formula  symmetry  system  theory  result
Mn3Ga4  R-3m, no. 166  (10-11) slab, slab thickness = 3.5 Å  r2SCAN meta-GGA  net magnetic moment μ 1.59 μ_B/atom
Cs3CuF6  P-1, no. 2  V_Cs^{×} (8-fold site), 30-atom simulation cell  r2SCAN meta-GGA  mean outward displacement of first-shell atoms from the defect site -0.040 Å; largest displacement of a host atom 1.542 Å
CuRhF6  R-3, no. 148  H_i^{×}, 32-atom simulation cell  HSE06 hybrid DFT  computed electronic gap between occupied and empty levels 0.000 eV; total spin moment m_s of the cell 7 μB; maximum local spin moment 1.096 μB
Ir6NiGa5  -  (001) film, around 13 Å thick, {110} surface in the parent cubic setting, substitutional Al on the outermost Ga sites  DFT (PBEsol)  work function 5.19 eV